Simulation summary

tetragonal GaAgCd<sub>2</sub>Te<sub>4</sub> (space group I-42m) by DFT (r2SCAN) -> average volume per atom 32.9 Å³ per atom
cubic BiNiHf (space group F-43m), (110) in-plane biaxial strain of -1.5% by SevenNet-0 (machine-learned potential) (remark: without LO-TO splitting) -> highest phonon wavenumber at q = 0 (without LO–TO splitting) 176 1/cm
rhombohedral Al<sub>4</sub>MgAs<sub>4</sub>Se (space group R3m) by hybrid DFT (HSE06) -> ΔH<sub>f</sub> -0.76 eV atom⁻¹
monoclinic AlCu<sub>2</sub>Mo (space group P2/m) by EAM (force field) -> average volume per atom 14.8 Å³ per atom